β-SiC, Au-on-Si substitution, 3C polytype, charge -1, spin 1, about C3v symmetry, nucleus: Si with 4 C at 1.82 to 1.90 Å, 3.06 Å from the atom with the most spin, mean of 3 alike by HSE06 hybrid DFT (remark: the ground state is unsure) => net spin on the atom (in its Voronoi cell) 0.013 electrons, net s spin on the atom (in its PAW sphere) 0.001 electrons, net p spin on the atom (in its PAW sphere) 0.002 electrons, net d spin on the atom (in its PAW sphere) 0.003 electrons
monoclinic HfO2, Ca-on-Hf substitution complexed with a Ta-on-Hf substitution, charge -2, spin 1/2, about C1 symmetry, nucleus: Ta with 7 O at 1.96 to 2.26 Å, part of the defect and with the most spin by PBEsol on HSE06 geometries => net spin on the atom (in its Voronoi cell) 0.530 electrons
monoclinic ZrO2, Pt-on-Zr substitution, charge +2, spin 1, about C1 symmetry, nucleus: Zr with 7 O at 2.06 to 2.26 Å, 4.33 Å from the atom with the most spin by r²SCAN on HSE06 geometries (remark: a lower, rearranged state exists) => net spin on the atom (in its Voronoi cell) 0.001 electrons
zinc-blende GaP [F-43m], Os on Ga's site, charge 0, spin 1/2, about C3v symmetry, nucleus: Os with 4 P at 2.27 to 2.30 Å, part of the defect and with the most spin by HSE06 hybrid DFT => net spin on the atom (in its Voronoi cell) 0.477 electrons, net s spin on the atom (in its PAW sphere) 0.023 electrons, net p spin on the atom (in its PAW sphere) 0.015 electrons, net d spin on the atom (in its PAW sphere) 0.345 electrons, net f spin on the atom (in its PAW sphere) -0.002 electrons
alpha-quartz SiO2, Bi-on-Si substitution, charge 0, spin 1/2, about C1 symmetry, nucleus: Si with 4 O at 1.60 to 1.62 Å, 4.27 Å from the atom with the most spin by PBEsol on HSE06 geometries => net spin on the atom (in its Voronoi cell) 0.005 electrons
zircon (ZrSiO4), La-on-Zr substitution complexed with the H interstitial, charge +2, spin 1, about C1 symmetry, nucleus: La with 8 O at 2.32 to 2.48 Å and 1 H at 2.67 Å, part of the defect, 4.73 Å from the atom with the most spin by HSE06 hybrid DFT (remark: the defect's images may have set the spin's place) => net spin on the atom (in its Voronoi cell) 0.011 electrons, net s spin on the atom (in its PAW sphere) 0.002 electrons, net p spin on the atom (in its PAW sphere) 0.009 electrons, net f spin on the atom (in its PAW sphere) 0.001 electrons
zinc blende Si0.5Ge0.5 [F-43m], Ni-on-Si substitution, an ordered alloy, charge -1, spin 1/2, about Cs symmetry, nucleus: Ge with 1 Ni at 2.29 Å and 3 Si at 2.35 to 2.43 Å, 2.29 Å from the atom with the most spin by r²SCAN on HSE06 geometries (remark: not the lowest state that a search found; not HSE06's ground state) => net spin on the atom (in its Voronoi cell) -0.025 electrons
corundum (Al2O3), La-on-Al substitution complexed with a Zr-on-Al substitution, charge -1, spin 1, about C1 symmetry, nucleus: La with 8 O at 2.16 to 3.06 Å, part of the defect, 2.79 Å from the atom with the most spin by HSE06 hybrid DFT => net spin on the atom (in its Voronoi cell) 0.291 electrons, net s spin on the atom (in its PAW sphere) 0.004 electrons, net p spin on the atom (in its PAW sphere) 0.016 electrons, net d spin on the atom (in its PAW sphere) 0.167 electrons, net f spin on the atom (in its PAW sphere) 0.070 electrons
β-Si3N4, Sc-on-Si substitution, charge 0, spin 1/2, about Cs symmetry, nucleus: Si with 4 N at 1.66 to 1.77 Å, 3.61 Å from the atom with the most spin, mean of 2 alike by r²SCAN on HSE06 geometries => net spin on the atom (in its Voronoi cell) 0.000 electrons
hexagonal La2O3, F-on-O substitution complexed with a Si-on-La substitution, charge +1, spin 1/2, on the O site with 6 La at a mean 2.73 Å, about C1 symmetry, nucleus: La with 7 O at 2.40 to 2.86 Å, 3.8 Å from the atom with the most spin by HSE06 hybrid DFT (remark: this charge is never the stable one; the cell is far too small for this state) => net spin on the atom (in its Voronoi cell) 0.126 electrons, net s spin on the atom (in its PAW sphere) 0.001 electrons, net p spin on the atom (in its PAW sphere) 0.006 electrons, net d spin on the atom (in its PAW sphere) 0.047 electrons, net f spin on the atom (in its PAW sphere) 0.010 electrons
wurtzite GaN, In-on-Ga substitution complexed with a Mn-on-Ga substitution, charge +2, spin 1, about C1 symmetry, nucleus: Mn with 4 N at 1.78 to 1.82 Å, part of the defect and with the most spin by PBEsol on HSE06 geometries => net spin on the atom (in its Voronoi cell) 1.766 electrons
cubic GaAs, Na-on-Ga substitution, charge -1, spin 1/2, about C3v symmetry, nucleus: As with 3 Ga at 2.44 Å and 1 Na at 2.68 Å, with the most spin by DD-PBE0 on HSE06 geometries => net spin on the atom (in its Voronoi cell) 0.456 electrons
diamond cubic Si [Fd-3m], substitutional Au complexed with substitutional Sb, charge -1, spin 1/2, about Cs symmetry, nucleus: Si with 4 Si at 2.36 to 2.37 Å, 5.89 Å from the atom with the most spin, mean of 2 alike by r²SCAN on HSE06 geometries => net spin on the atom (in its Voronoi cell) 0.036 electrons
cubic Y2O3, Ca-on-Y substitution complexed with a Hf-on-Y substitution, charge +1, spin 1/2, on the Y site with 6 O at a mean 2.28 Å and the Y site with 6 O at a mean 2.28 Å, about C1 symmetry, nucleus: Y with 6 O at 2.17 to 2.53 Å, 2.53 Å from the atom with the most spin by r²SCAN on HSE06 geometries => net spin on the atom (in its Voronoi cell) -0.004 electrons
ordered Hf0.5Zr0.5O2 [Pc], Al-on-Zr substitution complexed with a F-on-O substitution, polar orthorhombic phase, Hf and Zr in alternate (001) planes, charge +1, spin 1/2, on the O site with 2 Hf and 1 Zr at a mean 2.11 Å, about C1 symmetry, nucleus: Hf with 7 O at 2.05 to 2.29 Å, 3.64 Å from the atom with the most spin by DD-PBE0 on HSE06 geometries (remark: a lower, rearranged state exists) => net spin on the atom (in its Voronoi cell) -0.001 electrons
HfSiO4 [I41/amd], Al on Si's site next to a vacancy of O, charge 0, spin 1/2, about Cs symmetry, nucleus: Hf with 7 O at 2.05 to 2.24 Å, 3.64 Å from the atom with the most spin by HSE06 hybrid DFT => net spin on the atom (in its Voronoi cell) 0.165 electrons, net s spin on the atom (in its PAW sphere) 0.002 electrons, net p spin on the atom (in its PAW sphere) 0.006 electrons, net d spin on the atom (in its PAW sphere) 0.063 electrons
rutile SnO2 [P42/mnm], Al on Sn's site next to Sb on Sn's site, charge +1, spin 1/2, about C1 symmetry, nucleus: Sn with 6 O at 2.06 to 2.09 Å, 3.67 Å from the atom with the most spin by DD-PBE0 on HSE06 geometries => net spin on the atom (in its Voronoi cell) -0.001 electrons
wurtzite ZnO [P63mc], Cu-on-Zn substitution complexed with a Li-on-Zn substitution, charge -1, spin 1/2, about Cs symmetry, nucleus: O with 3 Zn at 1.95 to 1.96 Å and 1 Cu at 2.00 Å, 2.0 Å from the atom with the most spin by r²SCAN on HSE06 geometries => net spin on the atom (in its Voronoi cell) 0.026 electrons
C [Fd-3m], Ir on C's site, charge 0, spin 1/2, about C3v symmetry, nucleus: Ir with 12 C at 1.84 to 2.58 Å, part of the defect and with the most spin by HSE06 hybrid DFT => net spin on the atom (in its Voronoi cell) 0.299 electrons, net s spin on the atom (in its PAW sphere) 0.023 electrons, net p spin on the atom (in its PAW sphere) 0.042 electrons, net d spin on the atom (in its PAW sphere) 0.189 electrons, net f spin on the atom (in its PAW sphere) -0.001 electrons
zinc blende InP, antisite P on the In sublattice complexed with a vacancy on the In sublattice, charge 0, spin 1/2, about Cs symmetry, nucleus: In with 4 P at 2.55 to 2.57 Å, 2.55 Å from the atom with the most spin by DD-PBE0 on HSE06 geometries (remark: a lower, rearranged state exists) => net spin on the atom (in its Voronoi cell) 0.003 electrons
bixbyite In2O3, Mo-on-In substitution complexed with the F interstitial, charge 0, spin 1, on the In site with 6 O at a mean 2.19 Å, about C1 symmetry, nucleus: In with 6 O at 2.13 to 2.22 Å, 3.35 Å from the atom with the most spin by HSE06 hybrid DFT => net spin on the atom (in its Voronoi cell) 0.006 electrons, net s spin on the atom (in its PAW sphere) 0.006 electrons, net p spin on the atom (in its PAW sphere) 0.002 electrons